Compound & Case & Functional & Remark & Result \\
\hline
m-HfO$_{2}$ ($\bar{1}$11) slab in vacuum (P21/c, 5 cation layers) & pristine surface, (1×2) cell & r²SCAN+rVV10 & the same calculation in HSE06 missed its lab check; the k-mesh can miss a band edge & E$_{vac}$ − E$_{VBM}$(bulk) averaged over both surfaces 7.28 eV \\
gas-phase reaction SnF4 + NH3 → SnF3(NH2) + HF & - & transition-state theory on r²SCAN-D4//PBE0-D3(BJ) & not checked against measurements; the saddle lies below the separated products; the reactants first form a complex; the barrier from the reactants' complex may be much higher & log10 of the pseudo-first-order rate coefficient (s⁻¹) at 200 °C under 100 Pa of the co-reactant 4.3; log10 of the pseudo-first-order rate coefficient (s⁻¹) at 300 °C under 100 Pa of the co-reactant 4.1; log10 of the pseudo-first-order rate coefficient (s⁻¹) at 400 °C under 100 Pa of the co-reactant 3.9 \\
otherwise H-covered Si(001)-2×1 & reaction SiH2Cl2(g) → SiH2Cl* + Cl* (dissociative adsorption; SiH2Cl goes to the As atom and Cl to the Si atom) at the two atoms of one dimer (bare Si and bare As), 2.36 nm² cell & HSE06-D3(BJ)//r²SCAN+rVV10 with a ωB97M-V cluster correction & not checked against measurements & pre-reaction adsorption energy, negative when bound -0.43 eV \\
(2×1)-reconstructed Si(100) surface with one Si–OH and one Si–H per dimer, all Si–OH on the same side of the row & Al atom (bonded to 2 C and Cl, and to O of the surface) of intact adsorbed AlMe2Cl, adsorbed at an areal density of 0.85/nm² & r²SCAN ΔSCF on r²SCAN+rVV10 geometries & its lab check passed, but had no case like this; its calibration, in a metal, may not carry over & E$_{B}$(Al 2p3/2) (adsorbate-free surface E$_{vac}$ = 0, calibrated to one experimental line) 77.85 eV \\
m-ZrO$_{2}$(010) with TiN(001) top and bottom electrodes and 5.5 additional O atoms per nm² & Ti atom (bonded to 1 O at 1.97 Å and 5 N at 2.08 to 2.18 Å; 4.2 Å from the defect's centre; in the electrode's outer plane) at H on O's site (2.0 Å into the monoclinic ZrO2(010) from the electrode's outer plane) in a stack & PBEsol ΔSCF on r²SCAN geometries & atoms' shifts narrowly missed their lab check; one small model of the interface; includes a wider rearrangement of the stack; atoms move off their sites & Ti 2p3/2 CEBE (zero at E$_{F}$, scale calibrated to one measured line) 456.15 eV; ΔE$_{B}$(Ti 2p) relative to the electrode-interior average without the defect 0.66 eV; Ti 2p binding energy shift due to initial-state effects, relative to the line averaged over the electrode interior before the defect is introduced 0.62 eV; final-state contribution to the Ti 2p core-level shift relative to the mean line inside the electrode without the defect 0.04 eV \\
gaseous CuO & name: copper monoxide & ωB97M-V//ωB97X-D3(BJ) & - & O 2p contribution to the orbital occupied by the extra electron at the optimized anion geometry 85 %; Cu 3d contribution to the orbital occupied by the extra electron at the optimized anion geometry 9 %; proportion of the added electron's orbital lying outside the occupied shells of the free atoms at the optimized anion geometry 6 %; excess-electron orbital RMS radius (optimised anion) 1.2 Å \\
gaseous Ti(OEt)4 & name: tetraethoxotitanium & ωB97M-V without VV10//ωB97X-D3(BJ) & - & permanent dipole moment (PDM) 0.60 D \\
bare Mo(110) slab & reaction Hf(NMe2)4 → Hf(NMe2)3* + NMe2* (Hf(NMe2)4 = tetrakis(dimethylamido)hafnium) at a full inhibitor layer of pyridine (bound by pyridine → C5H4N* + ½ H2; 4.6 per nm²), less one molecule per cell,, 10 Pa gas pressure, 1.54 nm² cell & transition-state theory on rev-vdW-DF2//r²SCAN+rVV10 & not checked against measurements; with estimated vibrations & log10 k$_{fwd}$ (k$_{fwd}$ in s⁻¹, adsorbed reactant) at 250 °C -9.8 \\
surface reaction BF* + H* → HF* + B* on the Ru(0001) surface & - & harmonic transition-state theory on optB88-vdW//rev-vdW-DF2 & the same calculation in rev-vdW-DF2 missed its lab check on barriers & log10 of the forward rate constant in s⁻¹ at 200 °C, per site at unit coverages -13.2; log10 of the forward rate constant in s⁻¹ at 300 °C, per site at unit coverages -8.6; log10 of the forward rate constant in s⁻¹ at 400 °C, per site at unit coverages -5.3; log10 of the backward rate constant in site⁻¹ s⁻¹ at 300 °C and unit coverages 9.2 \\
gas-phase ligand exchange Ni(EtCp)2 + AlH3 → NiH(EtCp) + AlH2(EtCp) & - & transition-state theory with Eckart tunneling on ωB97M-V//ωB97X-D3(BJ) & not checked against measurements; in ωB97M-V at 300 °C it's limited by the products' separation, so only an upper bound; overstated, as the saddle lies below the reactants & log10 of the per-collision reaction probability at 100 °C in the high-pressure limit -8.6; log10 of the per-collision reaction probability at 200 °C in the high-pressure limit -6.2; log10 of the per-collision reaction probability at 300 °C in the high-pressure limit -4.9; log10 of the per-collision reaction probability at 400 °C in the high-pressure limit -4.5 \\
(001)Si/SiO$_{2}$ structure (model no. 3) & regular Si-Si bond with added H (charge -1; 0.5 Å into the Si from the interface; nearest its centre are Si at 0.7 Å, O at 1.2 Å and O at 1.9 Å) in a stack & PBEsol on HSE06 geometries & atoms' shifts narrowly missed their lab check; one small model of the interface; the passivant doesn't stay bonded at the defect; the named bond stays whole, and another breaks & defect-induced Si 2p BE shift in the initial-state approximation (one atom, 0.7 Å from the defect center) -0.29 eV; defect-induced O 1s BE shift in the initial-state approximation (one atom, 1.2 Å from the defect center) -0.31 eV; defect-induced O 1s BE shift in the initial-state approximation (one atom, 1.9 Å from the defect center) -0.33 eV; defect-induced Si 2p BE shift in the initial-state approximation (one atom, 2.3 Å from the defect center) -0.67 eV; defect-induced Si 2p BE shift in the initial-state approximation (one atom, 3.0 Å from the defect center) -0.26 eV; defect-induced Si 2p BE shift in the initial-state approximation (one atom, 3.1 Å from the defect center) -1.35 eV \\
PH$_{3}$ adsorbed on the clean TiN(100) surface & non-dissociative adsorption, θ = 0.86 nm⁻² & rev-vdW-DF2 & the same calculation in r2SCAN+rVV10 missed its lab check; the program warned about an electronic state & E$_{slab}$+ads − E$_{slab}$ − E$_{ads}$,free -0.62 eV \\